First-principles data

Al3IrTi2 in No. 194 by DFT (r2SCAN) => intraband plasma frequency 2.51 eV, v_F,rms 2.69 ×10⁵ m/s, resistivity–mean free path product (ρλ) 23.2 ×10⁻¹⁶ Ω m², minimum plasma energy ħω_p 2.21 eV, highest plasma frequency ω_p in any direction 3.03 eV, ρλ along the most favorable axis 17.2 ×10⁻¹⁶ Ω m²
Al4ZnNi2Ti in No. 139 by DFT (r2SCAN) => intraband plasma frequency 3.90 eV, v_F,rms 3.93 ×10⁵ m/s, resistivity–mean free path product (ρλ) 14.1 ×10⁻¹⁶ Ω m², minimum plasma energy ħω_p 3.33 eV, highest plasma frequency ω_p in any direction 4.15 eV, ρλ along the most favorable axis 12.1 ×10⁻¹⁶ Ω m²
IrYP in No. 198 by DFT (r2SCAN) => intraband plasma frequency 0.97 eV, v_F,rms 2.15 ×10⁵ m/s, resistivity–mean free path product (ρλ) 132 ×10⁻¹⁶ Ω m²
Al9Y2La in No. 166 by DFT (r2SCAN) => intraband plasma frequency 3.51 eV, v_F,rms 4.83 ×10⁵ m/s, resistivity–mean free path product (ρλ) 20.8 ×10⁻¹⁶ Ω m², minimum plasma energy ħω_p 3.16 eV, highest plasma frequency ω_p in any direction 3.67 eV, ρλ along the most favorable axis 19.4 ×10⁻¹⁶ Ω m²